{"formula": "tetragonal BeCdSn₂As₄", "sg": "I4̄", "xc": "DFT-r2SCAN", "volume per atom [Å3/atom]": 25.1}
{"formula": "Ba₃Au₄", "case": "(010) film, roughly 12 Å in thickness, outermost Au sites occupied by Ag", "xc": "DFT-r2SCAN", "computed bandgap energy [eV]": 0.00}